bcc Mo(110) / 7.5 C atoms per nm² / CsCl-type NiAl(110) junction, sequence from the lowest layer up, 9:6 near-coincidence of surface cells, strains within 2.5%, 16° rotation between one crystal's close-packed rows and the next's by DFT (r2SCAN) (remark: an idealized interface) => average Bader charge per C atom in the interlayer -1.53 e, shortest C–Al interatomic distance 2.33 angstrom, shortest C–Ni interatomic distance 1.99 angstrom, shortest C–Mo interatomic distance 2.02 angstrom